DFT results

TaS2, neutral S vacancy in a sheet, 36-atom cell, Ta-rich / GGA-PBEsol / E_form: 0.5 eV